{"compound": "CeTmRu", "space_group": "Pnma", "system": "(001) surface", "method": "DFT-r2SCAN", "surface energy [J/m²]": 1.1}
{"compound": "Sr2CdAs2", "space_group": "Cmc21", "system": "(021) surface", "method": "DFT-r2SCAN", "remark": "may be polar", "surface energy [J/m²]": 0.8}
{"compound": "SrZnOSe", "space_group": "P63mc", "system": "(10-10) surface", "method": "DFT-r2SCAN", "surface energy [J/m²]": 0.5}
{"compound": "HfTi5N5", "space_group": "Cm", "system": "(131) surface", "method": "DFT-r2SCAN", "surface energy [J/m²]": 1.6}
{"compound": "K3GdBr6", "space_group": "C2", "system": "(110) surface", "method": "r²SCAN+rVV10", "surface energy [J/m²]": 0.2}
{"compound": "BiGaTeO6", "space_group": "P-31c", "system": "(0001) surface", "method": "r²SCAN+rVV10", "surface energy [J/m²]": 0.9}
{"compound": "half-Heusler ZrRhSb", "system": "(331) surface", "method": "DFT-r2SCAN", "remark": "may be polar", "surface energy [J/m²]": 1.9}
{"compound": "TiPd5Ge", "space_group": "P4/mmm", "system": "(101) surface", "method": "DFT-r2SCAN", "surface energy [J/m²]": 1.6}
{"compound": "Cs2PbTe3", "space_group": "C2/m", "system": "(001) surface", "method": "r²SCAN+rVV10", "surface energy [J/m²]": 0.3}
{"compound": "La2Sn2O7", "space_group": "P21/c", "system": "(10-2) surface", "method": "DFT-r2SCAN", "surface energy [J/m²]": 0.8}
{"compound": "Cs2HfO3", "space_group": "Cmcm", "system": "(311) surface", "method": "DFT-r2SCAN", "surface energy [J/m²]": 0.5}
{"compound": "MgMnB2O5", "space_group": "P-1", "system": "(10-2) surface", "method": "DFT-r2SCAN", "surface energy [J/m²]": 0.5}
{"compound": "SrYO", "space_group": "C2/m", "system": "(100) surface", "method": "r²SCAN+rVV10", "surface energy [J/m²]": 0.5}
{"compound": "BaTi2As2O", "space_group": "P4/mmm", "system": "(001) surface, another cut", "method": "DFT-r2SCAN", "surface energy [J/m²]": 1.1}
{"compound": "Ag2CuGeSe4", "space_group": "I-42m", "system": "(112) surface", "method": "r²SCAN+rVV10", "surface energy [J/m²]": 0.6}
{"compound": "Sr8BiZr7O24", "space_group": "P-1", "system": "(11-1) surface", "method": "DFT-r2SCAN", "surface energy [J/m²]": 1.2}